When diiron silicide (Fe$_{2}$Si) in P$\bar{3}$m1, #164 is calculated with r2SCAN, the formation energy per atom is -0.2 eV per atom. As measured, Fe2Si (phase not stated) has a formation enthalpy of -77.9 kJ/mol, or -0.269 eV/atom.